Computed values

Task: estimate the r2SCAN shifted to the HSE06 gap result for Tl2Mg(SeO3)2 (R-3m).
Answer: refractive index at long wavelengths 2.09, electronic permittivity 4.36, refractive index at 589 nm 2.16, birefringence at long wavelengths 0.059, birefringence at 589 nm 0.054 and Abbe number 21

Q: What does r²SCAN give for Fe3Sr8N8 (C2/m)?
A: The elastic constant (C11) is 98.4 GPa, the elastic constant (C12) is 39.4 GPa, the elastic constant (C13) is 36.9 GPa, the elastic constant (C22) is 147 GPa, the elastic constant (C23) is 44.1 GPa and the elastic constant (C33) is 120 GPa.

Q: What does r²SCAN give for CuPb2Li2B4O10 (C2/c)?
A: The gap slope with pressure is 1.2 meV/GPa, the theoretical gap slope with log volume is -0.07 eV, the theoretical least direct gap slope with log volume is -0.22 eV, the log moment slope with log volume is 0.05 and the hydrostatic bulk modulus is 58.1 GPa.

Task: estimate the r2SCAN+U result for Cu3Zn3As4O16 (P21/c).
Answer: formation energy -1.4 eV/atom

Q: What does r2SCAN+rVV10 give for Bi2Eu2KCs (P4mm)?
A: The formation energy is -0.8 eV/atom.

Task: estimate the r²SCAN result for Cs2MnFeC6N6 (Fm-3m).
Answer: mean Bader basin volume (Cs) 40.3 Å³, mean Bader basin volume (Mn) 9.8 Å³, mean Bader basin volume (Fe) 7.8 Å³, mean Bader basin volume (C) 10.3 Å³ and mean Bader basin volume (N) 21.0 Å³

Task: estimate the r²SCAN result for GaMg4Ba5 (P4/mmm).
Answer: states at the Fermi level per eV per atom of its element (Ba 5d) 0.90, states at the Fermi level per eV per atom of its element (Ga 4s) 0.029 and states at the Fermi level per eV per atom of its element (Ga 4p) 0.82

Task: estimate the r²SCAN result for AlGa3Zr3 (C2/m).
Answer: formation energy -0.7 eV/atom

Q: What does r²SCAN give for WTa14Zr (Cmmm)?
A: The width of hyperbolic range is 0.00 eV and the mean interband ε2 from 800 to 2500 nm is 18.

Task: estimate the r2SCAN+rVV10 shifted to the HSE06 gap result for Li4RbCsAs2 (Pmm2).
Answer: refractive index at long wavelengths 2.40, electronic permittivity 5.74, refractive index at 589 nm 2.82, birefringence at long wavelengths 0.106, birefringence at 589 nm 0.401 and onset of direct absorption at 1 per μm 1.86 eV

Task: estimate the r²SCAN result for Sn2Ga3IrY3 (P-62m).
Answer: absorption of a small sphere in water (400 to 700 nm) 10 μm²/μm³ and absorption of a small sphere in water (700 to 1350 nm) 2.5 μm²/μm³

Q: What does r²SCAN give for YPt5Ge (P4/mmm)?
A: The field gradient Vzz (Y) is -1.51 ×10²¹ V/m², the field gradient's asymmetry (Y) is 0.00, the field gradient Vzz (Ge) is 2.01 ×10²¹ V/m², the field gradient's asymmetry (Ge) is 0.00, the quadrupole coupling size (Ge) is 9.50 MHz and the highest NQR line (Ge) is 1.58 MHz.

Task: estimate the r²SCAN result for Rh5VTa2 (Pbam).
Answer: quadrupole coupling size (V) 3.86 MHz and highest NQR line (V) 0.818 MHz

Q: What does r²SCAN give for InPtMg2 (P4/mmm)?
A: The reflectance (450 nm) is 65 %, the reflectance (550 nm) is 75 %, the reflectance (633 nm) is 80 % and the reflectance (650 nm) is 80 %.

Q: What does r²SCAN give for C10H7NS (P-1)?
A: The r2SCAN gap without the coupling is 3.35 eV.

Q: What does r2SCAN+rVV10 give for UBr2F2 (C2/m)?
A: The field gradient Vzz (F) is 3.49 ×10²¹ V/m² and the field gradient's asymmetry (F) is 0.09.

Task: estimate the r2SCAN+U result for VAlCa2O5 (Cm).
Answer: mean Bader charge (Ca) 1.59 e, mean Bader charge (Al) 2.55 e, mean Bader charge (V) 1.92 e and mean Bader charge (O) -1.53 e

Q: What does r²SCAN give for La4O4(PO4)Cl (Pmn21)?
A: The electrons per atom (filled shells, La 5d) is 1.1, the band centre from the valence band top (filled shells, La 5d) is -1.83 eV, the electrons per atom (filled shells, La 4f) is 0.2, the band centre from the valence band top (filled shells, La 4f) is -0.99 eV, the electrons per atom (filled shells, P 3p) is 1.0 and the band centre from the valence band top (filled shells, P 3p) is -5.06 eV.

Task: estimate the r²SCAN result for Cu5Pd4Fe (P4/mmm).
Answer: electrons per atom (filled shells, Fe 3d) 6.6, band centre from the Fermi level (filled shells, Fe 3d) -3.47 eV, electrons per atom (filled shells, Pd 4d) 9.5, band centre from the Fermi level (filled shells, Pd 4d) -2.72 eV, electrons per atom (filled shells, Cu 3d) 9.7 and band centre from the Fermi level (filled shells, Cu 3d) -2.43 eV

Task: estimate the r2SCAN+rVV10 result for BiIn2 (Cmcm).
Answer: unscreened plasma energy of free electrons 7.09 eV, least unscreened plasma energy over polarisations 6.67 eV, lowest plasmon 12.16 eV, plasmonic quality −ε1/ε2 at 633 nm 0.64, sunlight absorbed by an opaque piece 21 % and daylight through a 10 nm film 13 %

Task: estimate the r2SCAN + SOC result for CrKO3Cl (P21/c).
Answer: valence spin splitting 0.00 meV, valence spin splitting coefficient α 0.00 eV Å, conduction spin splitting 0.00 meV and conduction spin splitting coefficient α 0.00 eV Å

Q: What does r²SCAN give for TiScLa2S6 (P21/c)?
A: The hole mass (along b) is 6.3 m_e, the hole mass (at 3° from c) is 11 m_e and the hole mass (at 3° from the normal to the bc plane) is 27 m_e.

Q: What does r²SCAN give for PtY2B10 (Pbam)?
A: The permittivity at 633 nm (ε1) is 6.5 and the permittivity at 633 nm (ε2) is 11.

Task: estimate the r²SCAN result for YNi2Al (Pmma).
Answer: mean Bader charge (Y) 1.59 e, mean Bader charge (Ni) -1.03 e and mean Bader charge (Al) 0.48 e